First-principles data

According to r2SCAN, a neutral Ag vacancy in Al6AgSr in P4/mmm, no. 123 (32-atom simulation cell) has an average nearest-neighbor outward relaxation at the defect site of -0.164 Å and a greatest distance moved by any host atom of 0.164 Å.
At the r2SCAN level, a neutral Sn vacancy in Fe3GaSn2 in P6/mmm (36-atom cell) shows an average nearest-neighbor outward relaxation at the defect site of -0.092 Å and a greatest distance moved by any host atom of 0.351 Å.
At the r2SCAN level, a neutral Sr vacancy (9-fold site) in Pd2Sr3As3 in P21/m, no. 11 (32-atom simulation cell) shows an average nearest-neighbor outward relaxation at the defect site of -0.044 Å and a greatest distance moved by any host atom of 0.225 Å.
At the r2SCAN level, a neutral Ag vacancy in AgLaSeTe in R-3m, no. 166 (32-atom simulation cell) shows an average nearest-neighbor outward relaxation at the defect site of -0.004 Å and a greatest distance moved by any host atom of 0.098 Å.
According to r2SCAN, a neutral Ge vacancy in Ti5Ge2Si in Fmmm, no. 69 (32-atom simulation cell) has an average nearest-neighbor outward relaxation at the defect site of -0.004 Å and a greatest distance moved by any host atom of 0.116 Å.
At the r2SCAN level, a neutral N vacancy in Sc3MgN in Pm-3m, no. 221 (35-atom simulation cell) shows an average nearest-neighbor outward relaxation at the defect site of 0.089 Å and a greatest distance moved by any host atom of 0.089 Å.
According to r2SCAN, a neutral Ga vacancy (site 1 of 4) in Ga4B3As7 in Cm (42-atom cell) has an average nearest-neighbor outward relaxation at the defect site of -0.296 Å and a greatest distance moved by any host atom of 0.309 Å.
According to r2SCAN, a neutral In-on-Rh antisite in Y3Rh3In2 in P63/mcm (32-atom cell) has an average nearest-neighbor outward relaxation at the defect site of 0.070 Å and a greatest distance moved by any host atom of 0.271 Å.
According to r2SCAN, a neutral Mo-on-Al antisite (next to 6 Al, 3 Mo and 3 Nb) in AlMoNb2C2 in P3m1, no. 156 (48-atom simulation cell) has an average nearest-neighbor outward relaxation at the defect site of -0.002 Å and a greatest distance moved by any host atom of 0.173 Å.
According to r2SCAN, a neutral Ti vacancy in ZrTiHf2O8 in I-4, no. 82 (48-atom simulation cell) has an average nearest-neighbor outward relaxation at the defect site of 0.163 Å and a greatest distance moved by any host atom of 0.166 Å.
At the PBEsol level, a neutral Co-on-Ni antisite (next to 4 Co, 4 Ni and 4 Pt) in Ni2Pt2Co in I4mm, no. 107 (25-atom simulation cell) shows an average nearest-neighbor outward relaxation at the defect site of -0.006 Å and a greatest distance moved by any host atom of 0.012 Å.
According to r2SCAN, a neutral Ag vacancy (site 7 of 7) in Ag14GaGe in Amm2 (32-atom cell) has an average nearest-neighbor outward relaxation at the defect site of -0.043 Å and a greatest distance moved by any host atom of 0.104 Å.
At the r2SCAN level, a neutral Ir vacancy in PtIrZr4 in P4/mcc, no. 124 (24-atom simulation cell) shows an average nearest-neighbor outward relaxation at the defect site of -0.014 Å and a greatest distance moved by any host atom of 0.097 Å.
According to PBEsol, a neutral H vacancy in KCrC4H4O10 in C2/m, no. 12 (40-atom simulation cell) has an average nearest-neighbor outward relaxation at the defect site of 0.118 Å and a greatest distance moved by any host atom of 0.178 Å.
According to r2SCAN, a neutral W-on-Mo antisite (next to 1 Mo and 7 W) in TaW8Mo3 in C2/m (36-atom cell) has an average nearest-neighbor outward relaxation at the defect site of 0.001 Å and a greatest distance moved by any host atom of 0.002 Å.
At the r2SCAN level, a neutral Pd vacancy in YPd4Sb2 in P42/mnm (28-atom cell) shows an average nearest-neighbor outward relaxation at the defect site of -0.069 Å and a greatest distance moved by any host atom of 0.168 Å.
At the r2SCAN level, a neutral Al vacancy in Al2PdPt2Zr3Mg in Cm, no. 8 (27-atom simulation cell) shows an average nearest-neighbor outward relaxation at the defect site of -0.048 Å and a greatest distance moved by any host atom of 0.312 Å.
According to r2SCAN, a neutral O vacancy (site 1 of 8) in Na2Te3Mo3O16 in C2, no. 5 (24-atom simulation cell) has an average nearest-neighbor outward relaxation at the defect site of -0.118 Å and a greatest distance moved by any host atom of 0.491 Å.
According to r2SCAN, a neutral Zn vacancy (site 5 of 5) in Zn7CdSe2Te6 in Pmm2, no. 25 (32-atom simulation cell) has an average nearest-neighbor outward relaxation at the defect site of -0.091 Å and a greatest distance moved by any host atom of 0.163 Å.
At the PBEsol level, a neutral Sr vacancy (15-fold site) in Al2Ga3Sr3 in P21/m, no. 11 (32-atom simulation cell) shows an average nearest-neighbor outward relaxation at the defect site of -0.051 Å and a greatest distance moved by any host atom of 1.527 Å.
At the PBEsol level, a neutral C vacancy in Hf4AuC2S in P-6m2 (32-atom cell) shows an average nearest-neighbor outward relaxation at the defect site of 0.062 Å and a greatest distance moved by any host atom of 0.087 Å.
At the PBEsol level, a neutral Sb vacancy in ordered GaAs0.5Sb0.5 in P21, no. 4 (32-atom simulation cell) shows an average nearest-neighbor outward relaxation at the defect site of -0.355 Å and a greatest distance moved by any host atom of 2.908 Å.
At the r2SCAN level, a neutral vanadium-on-Mo antisite in CrMoV2 in P4/mmm, no. 123 (32-atom simulation cell) shows an average nearest-neighbor outward relaxation at the defect site of -0.002 Å and a greatest distance moved by any host atom of 0.036 Å.
According to r2SCAN, a neutral Rb vacancy in VLiRb2Br6 in P-3m1, no. 164 (30-atom simulation cell) has an average nearest-neighbor outward relaxation at the defect site of 0.030 Å and a greatest distance moved by any host atom of 0.072 Å.